CrMoB$_{8}$ (C2/m, No. 12) | PBEsol | distance from molybdenum to the closest atom in its first coordination shell: 2.166 angstrom | distance from Mo to its farthest first-shell neighbor: 2.295 angstrom
spinel LiV$_{2}$O$_{4}$, [001] axis strained uniaxially by -4.5% | LDA | calculated band gap: 0.00 eV
TaRu (P4/mmm), +1% biaxial strain in the (110) plane | PBEsol | average DOS within approximately ±0.2 eV of the Fermi level: 0.986 states/eV per atom | average electron speed at the Fermi level: 5.014 10⁵ m/s | E$_{strained}$ − E$_{unstrained}$: 2.586 meV per atom | average in-plane stress (σ$_{xx}$ + σ$_{yy}$)/2 (tensile > 0): 2.986 GPa
ScOBiS$_{2}$ (P4/nmm, No. 129) | r2SCAN+D3(BJ) | softest optical mode frequency at q = 0 (negative if unstable): -30.01 cm^-1
ordered MgSn$_{0.5}$Ge$_{0.5}$O$_{3}$ (R3, No. 146), in the unit cell of Mg$_{2}$TiGeO$_{6}$ | LDA | calculated direct band gap: 3.900 eV
Si2GeO6 (C222), +2% uniaxial strain along [100] | PET-OMat-S (machine-learned potential) | E$_{strained}$ − E$_{unstrained}$: 2.238 meV per atom | longitudinal stress in uniaxial tension (+) or compression (−): 2.420 GPa
ZnTiBr$_{6}$ (R$\bar{3}$, No. 148) | PET-MAD-S 1.6 (machine-learned potential) | softest optical mode frequency at q = 0 (negative if unstable): -37.34 cm^-1
BaSrZr2O6 (Amm2), -1% biaxial strain in the (001) plane | rigid-ion Morse (force field) (remark: doubtful) | E$_{strained}$ − E$_{unstrained}$: 3.185 meV per atom | average in-plane stress (σ$_{xx}$ + σ$_{yy}$)/2 (tensile > 0): -3.562 GPa
skippenite (Bi2Se2Te) (R-3m), +0.8% uniaxial strain along [11-20] | LDA | E$_{strained}$ − E$_{unstrained}$: 0.345 meV per atom | longitudinal stress in uniaxial tension (+) or compression (−): 0.473 GPa
GaSc$_{3}$O$_{6}$ (R$\bar{3}$, No. 148) | r²SCAN (remark: without LO-TO splitting) | maximum zone-center phonon frequency (no LO-TO splitting): 662 cm^-1
ZrIr$_{4}$Hg (F$\bar{4}$3m, No. 216) | PET-OMat-S (machine-learned potential) | formation energy from the elements: -0.20 eV/atom
MnCoPtNi (Pmmm, No. 47) | PBEsol | mean NN distance: 2.547 angstrom | lattice parameter a: 3.587 angstrom | cell length b: 3.616 angstrom | c-axis lattice parameter: 3.678 angstrom | ⟨d$_{NN}$⟩ (Mn site, 12-fold coordination): 2.565 angstrom